First-principles data

beta-Si$_3$N$_4$ (0001) surface, 6.0 NH$_2$/nm² + 6.0 NH/nm², reaction N-Ta(NMe2)4* + NH3 → N-Ta(NH2)(NMe2)3* + HNMe2 (co-reactant's ligand exchange; following N-H* + Ta(NMe2)5 → N-Ta(NMe2)4* + HNMe2; the grafted Ta is bonded to one NH of the surface), 1.50 nm² supercell
functional: r2SCAN+rVV10
remark: this method missed its lab check on barriers
E$_a$ from the adsorbed state: 0.85 eV
relative energy of the transition state (zero = separated reactants): 0.50 eV
reverse reaction barrier relative to the adsorbed product state: 0.79 eV
E$_a$,overall incl. desorption (largest energy increase from any state to a later one): 0.85 eV

Cl-Si(100) surface (2×1, 1 Cl on each dimer atom), etch step (*Si)2(*SiCl)SiCl + HF(g) → (*Si)2(*SiCl)SiF + HCl(g) (HF replacing Cl), cell area 1.18 nm²
functional: HSE06-D3(BJ)//r2SCAN+rVV10
remark: r2SCAN+rVV10 missed its lab check on barriers
E$_a$ (from the adsorbed state): 1.23 eV
transition state energy E$_{TS}$ referenced to the free reactants: 1.10 eV
activation energy of the reverse reaction starting from the adsorbed products: 1.31 eV

hydroxylated alpha-Al$_2$O$_3$ (0001) surface with 15.3 bridging OH groups per square nanometre, reaction O-H* + BCl3 → O-BCl2* + HCl (first ligand exchange), 1.37 nm² supercell
functional: r2SCAN+rVV10
remark: this method missed its lab check on barriers
E$_a$ from the adsorbed state: 0.35 eV
relative energy of the transition state (zero = separated reactants): -1.15 eV

pristine (101) facet of anatase TiO$_2$, ligand transfer O* + SOCl2 → O-SOCl* + Cl*, which hands Cl to a top Ti atom (originally bonded to 5 O), 1.55 nm² supercell
functional: HSE06-D3(BJ)//r2SCAN+rVV10
remark: not checked against measurements
E$_a$ from the adsorbed state: 0.55 eV
apparent activation barrier relative to the separated reactants: -0.35 eV
reverse activation energy: 1.12 eV
max_(i<j) (E$_j$ − E$_i$) along the reaction path: 0.55 eV

4H-polytype SiC, (0001) surface with bilayer steps, remaining dangling bonds terminated by H, reaction CH3* + H* → CH2* + H2(g) (elimination from an adsorbed fragment; the group's H leaves with the other site's H) at an atom of a step's edge and the lower terrace's nearest (C-CH3 and Si-H), 2.62 nm² supercell
functional: rev-vdW-DF2//r2SCAN+rVV10
remark: not checked against measurements
forward activation energy: 3.27 eV
reverse reaction barrier relative to the adsorbed product state: 1.50 eV

amorphous GeO2, reaction Ge-O + H2O → Ge-OH + H-O of one molecule with one Ge-O bond, at one 1.75 Å bond picked as typical, with the attacked Ge bonded to 4 O, and the leaving O to 2 Ge at an angle of 132° to the bond
functional: r2SCAN on r2SCAN+rVV10 geometries
remark: barely checked against measurements; a learned potential made the glass; other bonds change too; probably about 0.2 eV too low, to judge by coupled cluster on molecules; the attacked bond doesn't fully break
reaction barrier measured from the molecule's most stable state beside the bond: 1.33 eV

Si0.5Ge0.5(100)-(2×1), with one Cl on each dimer atom, etch step (*Ge)(*Si)SiCl2 + HCl(g) → (*Ge)SiCl3 + *SiH (HCl breaking the Si-Si back bond; once the site has reacted with 1 Cl2), 1.22 nm² cell
functional: r2SCAN+rVV10
remark: this method missed its lab check on barriers; includes the strain of a crowded layer; one random arrangement of the alloy
E$_a$ from the adsorbed state: 1.62 eV
apparent activation barrier relative to the separated reactants: 1.45 eV
reverse activation energy: 2.58 eV
max_(i<j) (E$_j$ − E$_i$) along the reaction path: 1.62 eV

LaAlO$_3$ with an amorphous structure, reaction La-O + H2O → La-OH + H-O of one molecule with one La-O bond, site: one bond selected for low TS energy, length: 2.5 Å, attacked La neighbours: 6 O, leaving O neighbours: 1 Al + 3 La, angles to the bond at O: 91°, 111°, 141°
functional: PBE0-D3(BJ) on r2SCAN+rVV10 geometries
remark: barely checked against measurements; a learned potential made the glass; other bonds change too; probably about 0.2 eV too low, to judge by coupled cluster on molecules; the search is unsure in glasses with a metal; next to no barrier is left with zero-point energy; the attacked bond doesn't fully break
reaction barrier measured from the molecule's most stable state beside the bond: 0.04 eV

hydroxylated α-cristobalite SiO$_2$(101) with 4.9 single silanols per nm², reaction O-H* + SiH3(NiPr2) → O-SiH3* + HNiPr2 (first ligand exchange), 1.63 nm² supercell
functional: ωB97M-V//r2SCAN+rVV10
remark: r2SCAN+rVV10 missed its lab check on barriers
E$_a$ from the adsorbed state: 0.32 eV
relative energy of the transition state (zero = separated reactants): -0.50 eV
reverse reaction barrier relative to the adsorbed product state: 0.74 eV
E$_a$,overall incl. desorption (largest energy increase from any state to a later one): 0.50 eV

TiN(111) ending in a complete oxygen layer at the would-be nitrogen sites, with every third O atom bonded to H, reaction H2 → H* + H*, surface cell area 0.93 nm²
functional: RPBE//r2SCAN+rVV10
remark: r2SCAN+rVV10 missed its lab check on barriers
activation barrier relative to the adsorbed state: 2.92 eV
ΔE$_{TS}$ (vs. separated reactants): 2.92 eV

bare Si(001)-(2×1) surface, biaxial strain +1.5%, reaction Al (second layer) + Si (top layer) → Al (top layer) + Si (second layer) (direct exchange between the top two layers; the two bonded atoms swap places directly, with no adatom or vacancy to help), 2.44 nm² supercell
functional: HSE06-D3(BJ)//r2SCAN+rVV10
remark: not checked against measurements; a bare dimer is flat rather than buckled in some state; its electronic state is in doubt; on this stretched face a flat dimer may be lower
forward activation energy: 1.84 eV
reverse activation energy: 2.25 eV

amorphous MoO3 with 4.1 OH per nm² (a model of molybdenum's native oxide), reaction Ru(dmpd)2 → C14H21Ru* + H* (by C-H scission; Ru(dmpd)2 = bis(2,4-dimethylpentadienyl)ruthenium), 1.46 nm² cell
functional: rev-vdW-DF2//r2SCAN+rVV10
remark: r2SCAN+rVV10 missed its lab check on barriers; a structure isn't fully relaxed; from a constrained structure, not a true saddle; includes a surface proton's move; its electronic state is in doubt; one patch of a glass that a learned potential made
activation barrier relative to the adsorbed state: 1.62 eV

adsorbate-free monoclinic ZrO$_2$(-111), reaction HfCl3* → HfCl2* + Cl* (further dissociation; following HfCl4 → HfCl3* + Cl*; the grafted Hf is bonded to two O of the surface), 1.33 nm² supercell
functional: RPBE//r2SCAN+rVV10
remark: not checked against measurements
forward activation energy: 0.80 eV
reverse activation energy: 0.06 eV

Cu2O(100) with 5.6 bridging OH per nm² (a model of copper's native oxide), reaction O-H* + HfCl4 → O-HfCl3* + HCl, 1.43 nm² cell
functional: optB88-vdW//r2SCAN+rVV10
remark: r2SCAN+rVV10 missed its lab check on barriers
activation barrier relative to the adsorbed state: 0.86 eV
ΔE$_{TS}$ (vs. separated reactants): -0.68 eV

AlN(0001) slab in which three of every four top aluminum atoms carry NH$_2$ and the fourth carries NH$_3$, reaction N-H* + Ru(EtCp)(NC4H4) → N-Ru(NC4H4)* + EtCpH (Ru(EtCp)(NC4H4) = (ethylcyclopentadienyl)(pyrrolyl)ruthenium), surface cell area 1.00 nm²
functional: r2SCAN+rVV10
remark: this method missed its lab check on barriers; a higher saddle may lie on the way; a lower path may exist; crowded by its periodic images; the polar slab has an unscreened field
activation barrier relative to the adsorbed state: 2.59 eV
ΔE$_{TS}$ (vs. separated reactants): 1.79 eV

Mo(110) with 3.6 I per nm² on its terrace, etch step *MoI + *I → MoI2(g) (the Mo is an adatom, and takes I from the terrace), 1.12 nm² cell
functional: r2SCAN+rVV10
remark: not checked against measurements; other bonds change too
barrier height: 0.28 eV
activation energy of the reverse reaction, measured from the adsorbed products: 0.26 eV

clean W(110), reaction HfCp2Me2 → Hf(C5H5)2Me* + Me* (HfCp2Me2 = bis(cyclopentadienyl)dimethylhafnium), surface cell area 1.13 nm²
functional: r2SCAN+rVV10
remark: this method missed its lab check on barriers; the adsorbed molecule has a nearly broken bond
activation barrier relative to the adsorbed state: 2.01 eV

Si$_{0.75}$Ge$_{0.25}$(001)-(2×1) with H background coverage around the reaction site, reaction Cl* + H* → HCl(g) (recombinative desorption) at the two atoms of one dimer (Si-Cl and Si-H), 2.41 nm² supercell
functional: RPBE//r2SCAN+rVV10
remark: r2SCAN+rVV10 missed its lab check on barriers; no saddle was found; one random arrangement of the alloy
forward activation energy: 2.46 eV

clean Ge(001)-(2×1) surface, reaction BH3(g) → BH2* + H* (dissociative adsorption; BH2 goes to the Ge atom and H to the Sn atom) at neighbouring atoms of two dimers in one row (bare Ge and bare Sn), 2.56 nm² supercell
functional: r2SCAN+rVV10
remark: this method missed its lab check on barriers; a higher saddle may lie on the way
E$_a$ from the adsorbed state: 1.07 eV
relative energy of the transition state (zero = separated reactants): -0.41 eV
reverse activation energy: 0.37 eV

clean GaAs(001)-c(4×4)β surface, reaction AsH3(g) → AsH2* + H* (dissociative adsorption) at the two atoms of one dimer (bare As and bare As), site: central dimer of a block, cell area: 1.28 nm²
functional: RPBE//r2SCAN+rVV10
remark: r2SCAN+rVV10 missed its lab check on barriers
E$_a$ from the adsorbed state: 1.58 eV
relative energy of the transition state (zero = separated reactants): 1.73 eV
ΔE‡_overall, largest rise from any state to a subsequent one: 1.73 eV

germanium (100)-(2×1) surface whose dimers each carry one OH and one H, with OH always on the same side of the row, etch step (*Ge)2(*GeH)Ge(OH) + HCl(g) → (*Ge)2(*GeH)GeCl + H2O(g) (HCl replacing OH), at the Ge that starts bonded to O at 1.80, Ge at 2.44, Ge at 2.45 and Ge at 2.52 Å, whose 1.80 Å bond breaks, 1.28 nm² cell
functional: rev-vdW-DF2//r2SCAN+rVV10
remark: r2SCAN+rVV10 missed its lab check on barriers; a higher saddle may lie on the way; the saddle covers only a later part of the step
activation energy E$_a$ referenced to the path's starting point: 0.05 eV
transition state energy E$_{TS}$ referenced to the free reactants: -0.68 eV
effective activation energy E$_a$,eff (largest rise from any state to any subsequent state, desorption included): 0.59 eV

H-precovered GaN(0001), reaction site excepted, reaction NH2* + H* → NH* + H2(g) (elimination from an adsorbed fragment; the group's H leaves with the other site's H) at two neighbouring top atoms (Ga-NH2 and Ga-H), H-covered to 0.75 monolayer, 1.05 nm² periodic surface cell
functional: HSE06-D3(BJ)//r2SCAN+rVV10
remark: not checked against measurements; the surface rearranged as it relaxed
forward activation energy: 2.01 eV
reverse reaction barrier relative to the adsorbed product state: 0.68 eV

clean Cu(111), reaction Ru(EtCp)(dmpd) → Ru(dmpd)* + EtCp* (Ru(EtCp)(dmpd) = (2,4-dimethylpentadienyl)(ethylcyclopentadienyl)ruthenium), surface cell area 0.88 nm²
functional: rev-vdW-DF2//r2SCAN+rVV10
remark: r2SCAN+rVV10 missed its lab check on barriers; crowded by its periodic images; the saddle covers only part of the step
activation barrier relative to the adsorbed state: 1.41 eV
ΔE$_{TS}$ (vs. separated reactants): 0.50 eV

β-ZrF$_4$ (100) facet, ligand transfer F* + AlCl3 → Cl* + AlFCl2, which hands Cl to a top Zr atom (originally bonded to 6 F), 1.54 nm² supercell
functional: rev-vdW-DF2//r2SCAN+rVV10
remark: r2SCAN+rVV10 missed its lab check on barriers; a higher saddle may lie on the way; a lower path may exist
E$_a$ from the adsorbed state: 0.06 eV
apparent activation barrier relative to the separated reactants: -1.26 eV
activation energy of the reverse reaction, measured from the adsorbed products: 0.14 eV
E$_a$,overall (largest rise from any state to a later one, incl. desorption): 1.43 eV

amorphous WO$_3$ with 4.1 OH/nm² (model of the native oxide on W), reaction O-H* + MoO2Cl2 → O-MoO2Cl* + HCl, surface cell area 1.46 nm²
functional: HSE06-D3(BJ)//r2SCAN+rVV10
remark: r2SCAN+rVV10 missed its lab check on barriers; a lower path may exist; one patch of a glass that a learned potential made; other bonds change too
activation barrier relative to the adsorbed state: 0.55 eV
ΔE$_{TS}$ (vs. separated reactants): -0.32 eV

InP(001)-2×2:H, reaction Al(CH3)3(g) + H* → Al(CH3)2* + CH4(g) (exchange with a surface group; the molecule's C atom bonds to the surface group's H atom, and the rest of the molecule stays on the surface) at a surface P atom, a single H on every dimer, surface cell of 1.39 nm²
functional: r2SCAN+rVV10
remark: not checked against measurements
E$_a$ from the adsorbed state: 0.88 eV
relative energy of the transition state (zero = separated reactants): -0.23 eV
reverse reaction barrier relative to the adsorbed product state: 0.95 eV

Al(111) + 0.9 F nm⁻² (terrace), etch step *AlF2 + *F → AlF3(g) (the Al is an adatom, and takes F from the terrace), 1.10 nm² supercell
functional: r2SCAN+rVV10
remark: not checked against measurements; no saddle was found
energy barrier from the start of the reaction path: 0.00 eV
E$_a$,overall (largest rise from any state to a later one, incl. desorption): 1.58 eV

bare Si(001)-(2×1) surface, biaxial strain −1.5%, reaction Te (adatom) + Si (top layer) → Te (top layer) + Si (adatom) (an adatom's exchange into the top layer), 2.29 nm² supercell
functional: HSE06-D3(BJ)//r2SCAN+rVV10
remark: not checked against measurements
forward activation energy: 1.99 eV
reverse activation energy: 1.23 eV

RuAl(110) with a terrace Cl coverage of 1.0 nm⁻², etch step *Al + *Cl → AlCl(g) (the Al is an adatom, and takes Cl from the terrace), 1.00 nm² supercell
functional: r2SCAN+rVV10
remark: not checked against measurements; r2SCAN+rVV10's magnetism here may be an artefact
barrier height: 0.47 eV
activation energy of the reverse reaction, measured from the adsorbed products: 0.76 eV
E$_a$,overall (largest rise from any state to a later one, incl. desorption): 3.49 eV

clean Ru(0001), reaction N2H4 → NH2* + NH2* (dissociative adsorption), 1.01 nm² supercell
functional: r2SCAN+rVV10
remark: this method missed its lab check on barriers
E$_a$ from the adsorbed state: 0.40 eV
relative energy of the transition state (zero = separated reactants): -1.49 eV
reverse activation energy: 2.11 eV

F-terminated β-Ga$_2$O$_3$(010) (11.6 F/nm²), ligand transfer F* + NbCl5 → Cl* + NbFCl4, which hands Cl to a top Ga atom (originally bonded to 3 F and 2 O), 1.37 nm² supercell
functional: ωB97M-V//r2SCAN+rVV10
remark: r2SCAN+rVV10 missed its lab check on barriers; a higher saddle may lie on the way; a lower path may exist; the surface is metastable, as it has a lower form
E$_a$ from the adsorbed state: 0.47 eV
apparent activation barrier relative to the separated reactants: -1.55 eV
activation energy of the reverse reaction, measured from the adsorbed products: 0.10 eV

monoclinic HfO$_2$(-111) ALD starting surface with 2.3 terminal hydroxyls and 2.3 bridging hydroxyls (OH) per nm², reaction OH* + CF3COOH → O2CCF3* + H2O (surface group's replacement), 1.31 nm² supercell
functional: rev-vdW-DF2//r2SCAN+rVV10
remark: not checked against measurements; a barrierless path may exist; a higher saddle may lie on the way; the saddle covers only a later part of the step; the saddle may be that of another motion
energy barrier measured from the start of the path: 0.02 eV
relative energy of the transition state (zero = separated reactants): -1.56 eV
reverse reaction barrier relative to the adsorbed product state: 0.32 eV
E$_a$,overall incl. desorption (largest energy increase from any state to a later one): 1.09 eV